Simulation summary

DFT-r2SCAN predicts that Y4Al2C5 (No. 10) has a theoretical density of 4.61 g/cm³, an E_hull (compound itself excluded from the hull) of 38 meV/atom, a cohesive energy Ec of 6.08 eV per atom and an electronic DOS g(EF) of 0.15 per eV per atom.
r2SCAN+rVV10 gives Sn5O6 (P2/c) a theoretical density of 6.32 g/cm³, an E_hull (compound itself excluded from the hull) of 61 meV/atom and a cohesive energy Ec of 4.67 eV per atom.
DFT-r2SCAN predicts that Sc3V13C14 (No. 155) has a theoretical density of 5.29 g/cm³, an E_hull (compound itself excluded from the hull) of 60 meV/atom, a cohesive energy Ec of 6.58 eV per atom and an electronic DOS g(EF) of 0.33 per eV per atom.
DFT-r2SCAN predicts that ZrMoC2 (P63/mmc) has a theoretical density of 7.68 g/cm³, a cohesive energy Ec of 7.23 eV per atom and an electronic DOS g(EF) of 0.03 per eV per atom.